PET-OMat-S+D3(BJ) (machine-learned potential) predicts that Hg2Ge2P3Sb (C2) has an average volume per atom of 24 Å³ per atom.
DFT (LDA) predicts that tetragonal Cs₂NaAlBr₅F (I4mm) has an average volume per atom of 28 Å³ per atom.
PET-OMAD-S (machine-learned potential) gives orthorhombic GaB₄P₄Sb (Imm2) an average volume per atom of 14 Å³ per atom.
DFT-PBEsol predicts that orthorhombic Na₂Al₂PoTe₃ (Fmm2) has an average volume per atom of 29 Å³ per atom.
optB88-vdW gives Heusler HfNi2Al (Fm-3m) an average volume per atom of 14 Å³ per atom.
r²SCAN+D3(BJ)-ATM gives Y2SiMoO8 (I-4) an average volume per atom of 12 Å³ per atom.
PET-MAD-S 1.6 (machine-learned potential) predicts that Ga3In2As4Sb (Imm2) has an average volume per atom of 26 Å³ per atom.
PET-OMAD-S (machine-learned potential) gives monoclinic CdPb₅Se₆ (C2/m) an average volume per atom of 27 Å³ per atom.